Computed values

| formula | system | method | remark | result |
|---|---|---|---|---|
| hydroxylated monoclinic HfO2(-111), with 2.3 terminal OH and 2.3 bridging OH per nm² | C atom (in C5H7O2; bonded to O and 2 C; one of 2 alike) of reacted acetylacetone (enol) (split into C5H7O2 (on Hf) and H (on O)), coverage 0.76 per nm² | HSE06 ΔSCF on r²SCAN+rVV10 geometries | not checked against measurements; other products may be lower; less sure, as electrons probably drifted into a level that the hole pulls down | ΔE_b(C 1s) relative to the C site in an isolated Hacac molecule bonded to O and 2 C (non-H neighbors at 1.31, 1.38 and 1.49 Å) -0.55 eV |
| 4H-SiC | complex formed by interstitial C and an interstitial H atom (C(i)–H(i)), 4H polytype, charge +1, on the C site with 4 Si at 1.88 to 1.90 Å, atom: C with 1 H at 1.09 Å, 1 C at 1.34 Å and 2 Si at 1.86 Å, part of the defect | HSE06 ΔSCF on r²SCAN geometries | such values missed their lab check; it made C-H's shift too negative | C 1s XPS chemical shift vs. the mean of all carbon sites in the defect-free crystal 1.35 eV |
| non-crystalline SiO2 carrying 4.1 OH per nm² of surface | C atom (in a molecule with no bond to the surface; bonded to 3 H and Si; one of 3 alike) of intact adsorbed SiMe3(OEt), adsorbed at an areal density of 0.69/nm² | r²SCAN ΔSCF on r²SCAN+rVV10 geometries | not checked against measurements; one small patch, and a learned potential made the glass; the surface is metastable, as it has a lower form | core-level C 1s binding-energy shift (relative to C bonded to 3 H and Si in gaseous SiMe3(OEt)) -0.33 eV; initial-state part of the C 1s shift (relative to C bonded to 3 H and Si in gaseous SiMe3(OEt)) 0.29 eV; final-state (screening) part of the C 1s shift (relative to C bonded to 3 H and Si in gaseous SiMe3(OEt)) -0.62 eV |
| p(2×2) asymmetric-dimer reconstruction of clean Si(100) | C atom (bonded to O and Mo; C-O 1.14 Å, C-Mo 2.11 Å; one of 2 alike) of intact adsorbed Mo(CO)6, adsorbed at an areal density of 0.85/nm² | r²SCAN ΔSCF on r²SCAN+rVV10 geometries | not checked against measurements; at best metastable, as a reacted form is lower; less sure, as electrons probably drifted into a level that the hole pulls down | core-level C 1s binding-energy shift (relative to C bonded to O and Mo in gaseous hexacarbonylmolybdenum) -0.95 eV; final-state (screening) part of the C 1s shift (relative to C bonded to O and Mo in gaseous hexacarbonylmolybdenum) -1.50 eV |
| clean Ru(0001) | C atom (in CH3; bonded to 3 H, and to 3 Ru of the surface) of the adsorbed product of the step GaMe3 → GaMe2* + Me*, adsorbed at an areal density of 0.99/nm² | r²SCAN ΔSCF on r²SCAN+rVV10 geometries | not checked against measurements; the product may have lower forms | E_B(C 1s) + Φ(adsorbate-free surface) − E_B(C 1s, C bonded to 3 H and Ga in gas-phase GaMe3) -0.41 eV; initial-state part of the C 1s shift (relative to C bonded to 3 H and Ga in gaseous GaMe3, after adding the adsorbate-free surface's work function) 2.67 eV; final-state (screening) part of the C 1s shift (relative to C bonded to 3 H and Ga in gaseous GaMe3, after adding the adsorbate-free surface's work function) -3.08 eV |
| hydroxylated α-Al2O3(0001), with 15.3 bridging OH per nm² | C atom (in CH4AlO; bonded to 3 H and Al) of the adsorbed product of the step O-AlMe2* + H2O → O-AlMe(OH)* + CH4 (earlier: AlMe3 monomer binds at O-H and loses Me as CH4), coverage 0.73 per nm² | HSE06 ΔSCF on r²SCAN+rVV10 geometries | not checked against measurements; the product may have lower forms | chemical shift of the carbon 1s binding energy relative to carbon bound to 3 H and Al in vapour-phase trimethylaluminium -2.11 eV |
| Mo(110)-(2×1) with 0.5 ML of O in threefold hollow sites | C atom (bonded to 2 O and C) of intact adsorbed CF3COOH, adsorbed at an areal density of 0.89/nm² | r²SCAN ΔSCF on r²SCAN+rVV10 geometries | not checked against measurements; at best metastable, as a reacted form is lower | C 1s CLS (reference: C bonded to 2 O and C in CF3COOH gas, adsorbate-free surface WF added) -3.72 eV; initial-state C 1s CLS vs C bonded to 2 O and C in CF3COOH(g), with the adsorbate-free surface work function Φ added 1.28 eV; C 1s binding-energy shift due to final-state screening (relative to C with bonds to 2 O and C in CF3COOH vapour, after adding the adsorbate-free surface's work function) -5.00 eV |
| clean Ir(111) | C atom (in C2H5; bonded to 3 H and C; one of 2 alike) of the adsorbed product of the step ZnEt* → Zn* + Et* (earlier: ZnEt2 dissociates at its bond to Et), adsorbed at an areal density of 0.98/nm² | r²SCAN ΔSCF on r²SCAN+rVV10 geometries | not checked against measurements; the product may have lower forms | ΔE_B(C 1s) relative to C bonded to 3 H and C in ZnEt2(g), after adding the adsorbate-free surface's work function Φ -1.16 eV; initial-state part of the C 1s shift (relative to C bonded to 3 H and C in gaseous ZnEt2, after adding the adsorbate-free surface's work function) 1.15 eV; final-state (screening) part of the C 1s shift (relative to C bonded to 3 H and C in gaseous ZnEt2, after adding the adsorbate-free surface's work function) -2.31 eV |
| amorphous Si3N4 with 4.3 NH2 and 4.3 NH per nm² | C atom (bonded to H, N and C; one of 2 alike) of intact adsorbed pyridine, coverage 0.86 per nm² | r²SCAN ΔSCF on r²SCAN+rVV10 geometries | not checked against measurements; one small patch, and a learned potential made the glass; the surface is metastable, as it has a lower form; less sure, as electrons probably drifted into a level that the hole pulls down | core-level C 1s binding-energy shift (relative to C bonded to H, N and C in gaseous pyridine) -1.14 eV; final-state (screening) part of the C 1s shift (relative to C bonded to H, N and C in gaseous pyridine) -1.38 eV |
| SiO2 on 3C-SiC(001) | C atom (bonded to 4 Si at 1.85 to 1.89 Å; 1.8 Å into the 3C-SiC from the interface) in a stack | r²SCAN ΔSCF on HSE06 geometries | atoms' shifts narrowly missed their lab check; one small model of the interface | core-level C 1s binding-energy shift (relative to the mean line inside the 3C-SiC) 0.01 eV |
| clean W(110) | C atom (bonded to O and Ru, and to 3 W of the surface; one of 3 alike) of intact adsorbed tricarbonyl(2,3-dimethylbutadiene)ruthenium, adsorbed at an areal density of 0.88/nm² | RPBE ΔSCF on r²SCAN+rVV10 geometries | not checked against measurements; at best metastable, as a reacted form is lower | C 1s XPS chemical shift vs. C bonded to O and Ru in the free Ru(dmbd)(CO)3 molecule, corrected by adding the bare surface's work function -3.21 eV |
| clean NiAl(110) surface | C atom (bonded to 3 H and Si; one of 3 alike) of intact adsorbed SiMe3F, adsorbed at an areal density of 1.08/nm² | RPBE ΔSCF on r²SCAN+rVV10 geometries | not checked against measurements; the hole is probably overscreened in this small cell | core-level C 1s binding-energy shift (relative to C bonded to 3 H and Si in gaseous SiMe3F, after adding the adsorbate-free surface's work function) -0.52 eV |
| clean RuAl(110) surface | C atom (in C2H6N; bonded to 3 H and N, and to Ru of the surface) of reacted Sn(NMe2)4 (split into C6H18N3Sn (on Al and Ru) and C2H6N (on Al and Ru)), adsorbed at an areal density of 1.00/nm² | RPBE ΔSCF on r²SCAN+rVV10 geometries | not checked against measurements; other products may be lower | C 1s binding energy shift with respect to C bound to 3 H and one N in gas-phase TDMASn after adding the work function of the adsorbate-free surface -1.00 eV |
| bare amorphous InGaZnO4 | C atom (in C2H8NSi; bonded to 3 H and N; C-N 1.48 Å) of reacted SiH3(NMe2) (split into C2H8NSi (on O and Zn) and H (on Ga)), coverage 0.86 per nm² | HSE06 ΔSCF on r²SCAN+rVV10 geometries | not checked against measurements; one small patch, and a learned potential made the glass; other products may be lower | core-level C 1s binding-energy shift (relative to C bonded to 3 H and N in gaseous SiH3(NMe2)) 0.64 eV |
| clean NiSi(010) slab (Miller indices referred to the Pnma cell with b shortest) | C atom (in C5CrO5; bonded to O and Cr; one of 4 alike) of reacted Cr(CO)6 (split into C5CrO5 (on Ni and Si) and CO (on Ni)), adsorbed at an areal density of 0.89/nm² | RPBE ΔSCF on r²SCAN+rVV10 geometries | not checked against measurements; the thin slab distorts; the surface is metastable, as it has a lower form; other products may be lower | ΔBE(C 1s) vs. C bonded to O and Cr in Cr(CO)6(g), bare-surface work function added -2.60 eV |